First-principles data

low-density amorphous InGaZnO₄ (4.75 g/cm³), O atom (bonded to 1 In and 2 Zn at 1.88 to 1.99 Å), no defects, quench #4
functional: HSE06 on r2SCAN geometries
remark: such values missed their lab check; a learned potential made the glass
quadrupole coupling C_Q of ¹⁷O: 5.77 MHz